Crystal & Symmetry & System & Method & Remark & Isotropic hyperfine parameter a(⁶⁹Ga) [MHz] & Ga-69 dipolar hyperfine constant A$_{dip}$ (A∥ = A$_{iso}$ + 2A_dip) [MHz] \\
\hline
wurtzite GaN & P63mc & B on Ga's site next to In on Ga's site, charge +1, spin 1/2, about C1 symmetry, nucleus: Ga with 4 N at 1.93 to 1.95 Å, 1.93 Å from the atom with the most spin, the lower in isotropic coupling's size of 2 such & DFT-HSE06 & the isotropic part lacks core polarization & -98.5 & -0.63 \\